At the MACE-MPA-0 (machine-learned potential) level, tetragonal Cd2GeSe4 (I-42m) shows a polycrystalline shear modulus in the Voigt-Reuss-Hill approximation of 11.63 GPa, a VRH Young's modulus of 30.22 GPa, an elastic modulus C11 of 34.61 GPa, an elastic modulus C12 of 15.73 GPa, an elastic modulus C13 of 22.60 GPa and an elastic modulus C33 of 37.04 GPa. According to PET-OMat-S (machine-learned potential), rhombohedral Mo2ZrHfN4 (R3m) has a polycrystalline shear modulus in the Voigt-Reuss-Hill approximation of 63.24 GPa, a VRH Young's modulus of 175.6 GPa, an elastic modulus C11 of 338.4 GPa, an elastic modulus C12 of 240.1 GPa, an elastic modulus C13 of 221.1 GPa and an elastic modulus C33 of 328.0 GPa. At the MACE-MPA-0 (machine-learned potential) level, rhombohedral ScCsS2 (R-3m) shows a polycrystalline shear modulus in the Voigt-Reuss-Hill approximation of 28.13 GPa, a VRH Young's modulus of 69.60 GPa, an elastic modulus C11 of 81.46 GPa, an elastic modulus C12 of 24.33 GPa, an elastic modulus C13 of 21.83 GPa and an elastic modulus C33 of 99.07 GPa. According to r²SCAN, rhombohedral BeHg3STe3 (R3m) has a polycrystalline shear modulus in the Voigt-Reuss-Hill approximation of 15.28 GPa, a VRH Young's modulus of 41.32 GPa, an elastic modulus C11 of 67.23 GPa, an elastic modulus C12 of 33.56 GPa, an elastic modulus C13 of 33.16 GPa and an elastic modulus C33 of 89.16 GPa. According to PBEsol, LiCd2GaS4 (I-4) (on the lattice of LiCd2GaSe4) has a polycrystalline shear modulus in the Voigt-Reuss-Hill approximation of 19.91 GPa, a VRH Young's modulus of 47.91 GPa, an elastic modulus C11 of 45.77 GPa, an elastic modulus C12 of 18.46 GPa and an elastic modulus C13 of 17.30 GPa. According to MACE-MPA-0 (machine-learned potential), tetragonal Cd2Hg2S3Se (P4/mmm) has a polycrystalline shear modulus in the Voigt-Reuss-Hill approximation of 24.05 GPa, a VRH Young's modulus of 64.20 GPa, an elastic modulus C11 of 100.4 GPa, an elastic modulus C12 of 52.64 GPa, an elastic modulus C13 of 47.29 GPa and an elastic modulus C33 of 89.67 GPa. At the MACE-MPA-0 (machine-learned potential) level, hexagonal SnMn2 (P-62m) shows a polycrystalline shear modulus in the Voigt-Reuss-Hill approximation of 33.84 GPa, a VRH Young's modulus of 89.46 GPa, an elastic modulus C11 of 137.5 GPa, an elastic modulus C12 of 79.09 GPa, an elastic modulus C13 of 54.26 GPa and an elastic modulus C33 of 113.4 GPa. According to SevenNet-0 (machine-learned potential), trigonal ZnHg3S2Te2 (P3m1) (in the unit cell of Cd3ZnS2Te2) has a polycrystalline shear modulus in the Voigt-Reuss-Hill approximation of 6.82 GPa, a VRH Young's modulus of 19.45 GPa, an elastic modulus C11 of 55.67 GPa, an elastic modulus C12 of 38.93 GPa, an elastic modulus C13 of 35.28 GPa and an elastic modulus C33 of 64.94 GPa. At the Stillinger-Weber (force field) level, orthorhombic Hg4SSeTe2 (Ama2) shows a polycrystalline shear modulus in the Voigt-Reuss-Hill approximation of 16.55 GPa, a VRH Young's modulus of 44.62 GPa, a maximum phonon frequency at Γ (simulation cell) of 326.2 1/cm, a total energy with respect to the I-42m-ordered phase of -1.129 meV atom⁻¹, a Hill-averaged Poisson ratio of 0.348 and a longitudinal sound velocity v_l (polycrystalline) of 2.961 km s⁻¹. At the PET-OMat-S (machine-learned potential) level, BaSrNi2Rh4In8 (P2/m) shows a polycrystalline shear modulus in the Voigt-Reuss-Hill approximation of 23.97 GPa, a VRH Young's modulus of 63.38 GPa, a Hill-averaged Poisson ratio of 0.322, a longitudinal sound velocity v_l (polycrystalline) of 3.418 km s⁻¹, a speed of sound (shear waves, polycrystal) of 1.752 km s⁻¹ and a θ_D^el of 207.8 K. According to PET-OMAD-S (machine-learned potential), CaPbSn2Te4 (Imma) (Imma order with 62% unlike pairs) has a polycrystalline shear modulus in the Voigt-Reuss-Hill approximation of 21.69 GPa, a VRH Young's modulus of 55.39 GPa, a maximum phonon frequency at Γ (simulation cell) of 168.3 1/cm, a total energy with respect to the P2/m-ordered phase of 1.127 meV atom⁻¹, a Hill-averaged Poisson ratio of 0.277 and a longitudinal sound velocity v_l (polycrystalline) of 3.307 km s⁻¹. At the MACE-MPA-0 (machine-learned potential) level, tetragonal AgRb5O2S (P4/mmm) shows a polycrystalline shear modulus in the Voigt-Reuss-Hill approximation of 10.37 GPa, a VRH Young's modulus of 27.20 GPa, an elastic modulus C11 of 43.59 GPa, an elastic modulus C12 of 7.42 GPa, an elastic modulus C13 of 14.51 GPa and an elastic modulus C33 of 61.94 GPa. According to PBEsol, orthorhombic Fe5B2 (Cmmm) has a polycrystalline shear modulus in the Voigt-Reuss-Hill approximation of 136.6 GPa, a VRH Young's modulus of 344.1 GPa, a Hill-averaged Poisson ratio of 0.259, a longitudinal sound velocity v_l (polycrystalline) of 7.377 km s⁻¹, a speed of sound (shear waves, polycrystal) of 4.206 km s⁻¹ and a θ_D^el of 663.2 K. At the PET-OMat-S (machine-learned potential) level, tetragonal GaZnTiZr (I-4m2) shows a polycrystalline shear modulus in the Voigt-Reuss-Hill approximation of 42.79 GPa, a VRH Young's modulus of 113.0 GPa, an elastic modulus C11 of 157.0 GPa, an elastic modulus C12 of 66.92 GPa, an elastic modulus C13 of 89.24 GPa and an elastic modulus C33 of 140.4 GPa. According to MACE-MPA-0 (machine-learned potential), tetragonal Al2AgSe4 (P-42m) (in the unit cell of AgAl2Te4) has a polycrystalline shear modulus in the Voigt-Reuss-Hill approximation of 13.12 GPa, a VRH Young's modulus of 31.13 GPa, an elastic modulus C11 of 30.88 GPa, an elastic modulus C12 of 11.66 GPa, an elastic modulus C13 of 9.60 GPa and an elastic modulus C33 of 26.01 GPa. At the PET-OMAD-S (machine-learned potential) level, trigonal Al2Ga4As3Sb3 (P3m1) shows a polycrystalline shear modulus in the Voigt-Reuss-Hill approximation of 30.17 GPa, a VRH Young's modulus of 76.44 GPa, an elastic modulus C11 of 98.06 GPa, an elastic modulus C12 of 33.70 GPa, an elastic modulus C13 of 29.41 GPa and an elastic modulus C33 of 110.8 GPa. At the PBEsol level, Hg3ZnSTe3 (R3m) shows a polycrystalline shear modulus in the Voigt-Reuss-Hill approximation of 15.12 GPa, a VRH Young's modulus of 40.92 GPa, an elastic modulus C11 of 70.02 GPa, an elastic modulus C12 of 35.21 GPa, an elastic modulus C13 of 31.82 GPa and an elastic modulus C33 of 79.85 GPa. At the PET-OMat-S (machine-learned potential) level, trigonal Hg2Zn4S5Se (P3m1) shows a polycrystalline shear modulus in the Voigt-Reuss-Hill approximation of 22.44 GPa, a VRH Young's modulus of 59.66 GPa, an elastic modulus C11 of 86.00 GPa, an elastic modulus C12 of 42.81 GPa, an elastic modulus C13 of 37.81 GPa and an elastic modulus C33 of 119.6 GPa. At the PET-OMat-S (machine-learned potential) level, KNbS2 (P-6m2) shows a polycrystalline shear modulus in the Voigt-Reuss-Hill approximation of 38.38 GPa, a VRH Young's modulus of 98.06 GPa, an elastic modulus C11 of 123.4 GPa, an elastic modulus C12 of 61.00 GPa, an elastic modulus C13 of 34.61 GPa and an elastic modulus C33 of 154.1 GPa. At the PET-OMat-S (machine-learned potential) level, Hf2CrMoN2 (Amm2) shows a polycrystalline shear modulus in the Voigt-Reuss-Hill approximation of 85.01 GPa, a VRH Young's modulus of 224.9 GPa, a Hill-averaged Poisson ratio of 0.323, a longitudinal sound velocity v_l (polycrystalline) of 5.388 km s⁻¹, a speed of sound (shear waves, polycrystal) of 2.758 km s⁻¹ and a θ_D^el of 389.2 K. Measurements on Co2Hf (Fd-3m) find a C11 of 256 GPa. According to PET-OMat-S (machine-learned potential), cubic Laves phase Co2Hf has a polycrystalline shear modulus in the Voigt-Reuss-Hill approximation of 72.08 GPa, a VRH Young's modulus of 189.3 GPa, an elastic modulus C11 of 251.2 GPa, an elastic modulus C12 of 128.1 GPa, an elastic modulus C44 of 80.11 GPa and a Hill-averaged Poisson ratio of 0.313. At the PBEsol level, tetragonal Hg3CdTe4 (I-42m) shows a polycrystalline shear modulus in the Voigt-Reuss-Hill approximation of 14.08 GPa, a VRH Young's modulus of 37.98 GPa, an elastic modulus C11 of 52.57 GPa, an elastic modulus C12 of 36.43 GPa, an elastic modulus C13 of 36.46 GPa and an elastic modulus C33 of 52.62 GPa. According to r²SCAN, NpCl3 (P63/m) has a polycrystalline shear modulus in the Voigt-Reuss-Hill approximation of 21.20 GPa, a VRH Young's modulus of 53.94 GPa, an elastic modulus C11 of 56.52 GPa, an elastic modulus C12 of 21.31 GPa, an elastic modulus C13 of 33.51 GPa and an elastic modulus C33 of 75.55 GPa. At the PET-MAD-S 1.6 (machine-learned potential) level, cubic InPd3 (Pm-3m) shows a polycrystalline shear modulus in the Voigt-Reuss-Hill approximation of 47.12 GPa, a VRH Young's modulus of 126.8 GPa, an elastic modulus C11 of 176.3 GPa, an elastic modulus C12 of 117.0 GPa, an elastic modulus C44 of 64.33 GPa and a Hill-averaged Poisson ratio of 0.345. At the PBEsol level, trigonal ThLi2N2 (P-3m1) shows a polycrystalline shear modulus in the Voigt-Reuss-Hill approximation of 64.52 GPa, a VRH Young's modulus of 164.1 GPa, an elastic modulus C11 of 239.0 GPa, an elastic modulus C12 of 81.32 GPa and an elastic modulus C13 of 66.90 GPa. According to MACE-MPA-0 (machine-learned potential), Co2PtNi8 (C2/m) has a polycrystalline shear modulus in the Voigt-Reuss-Hill approximation of 100.5 GPa, a VRH Young's modulus of 261.4 GPa, a Hill-averaged Poisson ratio of 0.301, a longitudinal sound velocity v_l (polycrystalline) of 5.841 km s⁻¹, a speed of sound (shear waves, polycrystal) of 3.118 km s⁻¹ and a θ_D^el of 460.4 K. According to MACE-MPA-0 (machine-learned potential), trigonal Sn3As2Se6 (P-31m) has a polycrystalline shear modulus in the Voigt-Reuss-Hill approximation of 11.92 GPa, a VRH Young's modulus of 32.62 GPa, an elastic modulus C11 of 48.59 GPa, an elastic modulus C12 of 39.21 GPa, an elastic modulus C13 of 31.49 GPa and an elastic modulus C33 of 73.82 GPa. At the PET-OMAD-S (machine-learned potential) level, tetragonal AgRhMg5 (P4/mmm) shows a polycrystalline shear modulus in the Voigt-Reuss-Hill approximation of 26.79 GPa, a VRH Young's modulus of 69.35 GPa, an elastic modulus C11 of 98.35 GPa, an elastic modulus C12 of 26.35 GPa, an elastic modulus C13 of 46.50 GPa and an elastic modulus C33 of 71.34 GPa. According to rigid-ion Morse (force field), Sr3Ge2O7 (I4/mmm) has a polycrystalline shear modulus in the Voigt-Reuss-Hill approximation of 72.65 GPa, a VRH Young's modulus of 188.1 GPa, a maximum phonon frequency at Γ (simulation cell) of 881.2 1/cm, a Hill-averaged Poisson ratio of 0.294, a longitudinal sound velocity v_l (polycrystalline) of 6.542 km s⁻¹ and a speed of sound (shear waves, polycrystal) of 3.532 km s⁻¹. According to r²SCAN, trigonal CsGeO6I (P312) has a polycrystalline shear modulus in the Voigt-Reuss-Hill approximation of 29.29 GPa, a VRH Young's modulus of 76.03 GPa, an elastic modulus C11 of 175.6 GPa, an elastic modulus C12 of 75.36 GPa, an elastic modulus C13 of 18.83 GPa and an elastic modulus C33 of 70.04 GPa. According to SevenNet-l3i5 (machine-learned potential), HfAu4 (I4/mmm) has a polycrystalline shear modulus in the Voigt-Reuss-Hill approximation of 11.43 GPa, a VRH Young's modulus of 33.26 GPa, an elastic modulus C11 of 119.4 GPa, an elastic modulus C12 of 117.1 GPa, an elastic modulus C13 of 118.0 GPa and an elastic modulus C33 of 214.6 GPa. According to PBEsol, Ge2SSe (P4/mmm) has a polycrystalline shear modulus in the Voigt-Reuss-Hill approximation of 50.47 GPa, a VRH Young's modulus of 122.0 GPa, an elastic modulus C11 of 134.5 GPa, an elastic modulus C12 of 68.30 GPa, an elastic modulus C13 of 7.32 GPa and an elastic modulus C33 of 194.6 GPa.